Computed values

Calculations on CaZnO2 (Pmmn) with WC yield a formation energy from the elements of -2.29 eV/atom.

Calculations on Li4Ti4Pt4Al3Ga (I4mm) with TM (remark: doubtful: it includes the strain energy of another functional's geometry) yield a formation energy from the elements of -0.49 eV/atom.

Calculations on Ta3Mo2 (I4/mmm) with r²SCAN yield a formation energy from the elements of -0.17 eV/atom.

With r2SCAN+D3(BJ), we obtain for Ag4Cu (P4/nmm) a formation energy from the elements of 0.05 eV/atom.

With BEEF-vdW, we obtain for La3IrNi2Sn3 (P-62m) (remark: doubtful: it includes the strain energy of another functional's geometry) a formation energy from the elements of -0.69 eV/atom.

Calculations on Hg2Zn5S6Se (Cm) with HSE yield a formation energy from the elements of -0.75 eV/atom.

With HSE, we obtain for BaSr2Pd (Cmcm) (remark: doubtful: it includes the strain energy of another functional's geometry) a formation energy from the elements of -0.39 eV/atom.

Calculations on La2RhNiB2N2 (P-4m2) with BEEF-vdW yield a formation energy from the elements of -1.04 eV/atom.

With HSE, we obtain for PtCuGa4 (P4/mmm) (remark: doubtful: it includes the strain energy of another functional's geometry) a formation energy from the elements of -0.39 eV/atom.

With r2SCAN+rVV10, we obtain for Ni8SnAs2 (P-1) (remark: doubtful: it includes the strain energy of another functional's geometry) a formation energy from the elements of -0.18 eV/atom.

With PBEsol+D3, we obtain for SrCaBi2O6 (R3) a formation energy from the elements of -2.04 eV/atom.

With SevenNet-0 (machine-learned potential), we obtain for RuTlF6 (R-3m) a formation energy from the elements of -1.81 eV/atom.

Calculations on Ti5O2 (C2/c) with SOGGA (remark: doubtful: it includes the strain energy of another functional's geometry) yield a formation energy from the elements of -1.68 eV/atom.

Calculations on La2WO6 (P2_1/c) with AM05 (remark: doubtful: it includes the strain energy of another functional's geometry) yield a formation energy from the elements of -3.10 eV/atom. In the lab, La2WO6 (phase not stated) shows a formation enthalpy of -2807 kJ/mol, or -3.233 eV/atom.

Calculations on GdMn2Si2 (I4/mmm) with GGA-PBEsol yield a formation energy from the elements of -0.65 eV/atom.

Calculations on Zr2PdZn2 (P4/mbm) with OFR2 (remark: doubtful: it includes the strain energy of another functional's geometry) yield a formation energy from the elements of -0.42 eV/atom.